SnCu6Ge in P4/mmm, No. 123 by r2SCAN+rVV10 → formation energy 0.0 eV/atom
ZnSn2MgTe4 in P2/m, No. 10 by LDA (remark: doubtful: it includes the strain energy of another functional's geometry) → formation energy -0.4 eV/atom
AuMo3 in Pm-3n, No. 223 by r²SCAN → formation energy 0.2 eV/atom
V2CrS4 in P-1, No. 2 by HSE06 (remark: doubtful: it includes the strain energy of another functional's geometry) → formation energy -1.1 eV/atom
AlB4N3P2 in Fmm2, No. 42 by r²SCAN (remark: doubtful: it includes the strain energy of another functional's geometry) → formation energy -0.4 eV/atom
GeSc2Se2Te2 in R-3m, No. 166 by LAK (remark: doubtful: it includes the strain energy of another functional's geometry) → formation energy -0.6 eV/atom
TaSi3C4 in Amm2, No. 38 by HSE06 (remark: doubtful: it includes the strain energy of another functional's geometry) → formation energy 0.0 eV/atom
K3ScH2F4 in C2/m by TM (remark: doubtful: it includes the strain energy of another functional's geometry) → formation energy -2.4 eV/atom
Sn2Ag2YCa in P-3m1, No. 164 by r2SCAN+D3(BJ) → formation energy -0.6 eV/atom
CuNi5Sb2 in R-3m, No. 166 by SOGGA (remark: doubtful: it includes the strain energy of another functional's geometry) → formation energy -0.2 eV/atom
Pd2Ca2TeSeO12 in C2, No. 5 by MACE-MPA-0 (machine-learned potential) → formation energy -1.4 eV/atom
In5AgY6 in Cmmm, No. 65 by PET-MAD-S 1.6 (machine-learned potential) → formation energy -0.6 eV/atom
Mg2PbSnSe4 in P2/m by r²SCAN → formation energy -0.9 eV/atom
VTaS2Se2 in R3m, No. 160 by rev-vdW-DF2 → formation energy -0.9 eV/atom
Bi3SbTe3 in P21/m by GGA-PBEsol → formation energy -0.1 eV/atom
AgTa in P4/nmm, No. 129 by WC (remark: doubtful: it includes the strain energy of another functional's geometry) → formation energy 0.3 eV/atom
VMo2O8 in P-3m1 by GGA-PBEsol → formation energy -2.1 eV/atom
SrH4O2Br2 in C2/m, No. 12 by MACE-MPA-0 (machine-learned potential) (remark: doubtful: it relaxed to a cell whose proportions differ from the given one's by over 8%) → formation energy -1.6 eV/atom [experiment: SrH4O2Br2 (phase not stated): formation enthalpy -1330 kJ/mol (single crystal)]
SnNb3Te6 in P6322, No. 182 by r²SCAN → formation energy -0.5 eV/atom
Mo3Ta5N8 in Amm2, No. 38 by r²SCAN → formation energy -0.9 eV/atom
Ge5S2SeTe2 in C2/m, No. 12 by OFR2 (remark: doubtful: it includes the strain energy of another functional's geometry) → formation energy -0.1 eV/atom
RuW in Pmma, No. 51 by r²SCAN → formation energy 0.1 eV/atom
ZnBe2PbSe4 in Pm, No. 6 by r²SCAN → formation energy -0.6 eV/atom
AuNaSr2O4 in P4/mmm, No. 123 by SevenNet-l3i5 (machine-learned potential) → formation energy -1.8 eV/atom